First-principles data

- shorted MIM capacitor with a wurtzite Al₀.₆₇Sc₀.₃₃N(0001) dielectric and Al(111) electrodes, 8 cation planes thick, ordered alloy with zigzag chains of the rarer cation, fcc Al strained to fit the film, abrupt single-domain model, polarized from bottom to top, with one N moved from the film's outermost layer into the electrode at the bottom interface, one per 55 Å², neutral cell: PBEsol with a finer k-mesh on r²SCAN+rVV10 geometries (remark: not checked against measurements; an electrode reconstructed) total-energy change for uptake of that nitrogen atom by the electrode 1.63 eV